{"formula": "KTa3S6", "sg": "P-62m", "xc": "r2SCAN", "net magnetic moment [μB per atom]": 0.00}
{"formula": "Ba10CuB5N12", "sg": "Pnnm", "xc": "r²SCAN+rVV10", "net magnetic moment [μB per atom]": 0.00}
{"formula": "ErScNi", "sg": "Pmc21", "xc": "r2SCAN", "remark": "4f moments left out", "net magnetic moment [μB per atom]": 0.00}
{"formula": "Ta41Sb6Se10", "sg": "C2", "xc": "r2SCAN", "net magnetic moment [μB per atom]": 0.00}